crystal	symmetry	functional	PBE0 band gap [eV]	measured
calcium-ferrite-type CaGa$_{2}$O$_{4}$	-	PBE0	5.81	-
rhombohedral Y$_{2}$Mo$_{3}$O$_{12}$	R$\bar{3}$c, No. 167	PBE0	6.25	Y2Mo3O12 (phase not stated): optical gap 4.1 eV (undoped, sol-gel sample, absorbs water, optical absorption)
antifluorite Rb$_{2}$Se	Fm$\bar{3}$m, No. 225	PBE0	3.35	-
Li6TlSn8Br24	C2	PBE0	2.06	-